Simulation summary

Within r2SCAN meta-GGA, BaLaFeAsO6 [Cm] is found to have a mean distance from the As site to its 6 nearest neighbours of 1.862 Å.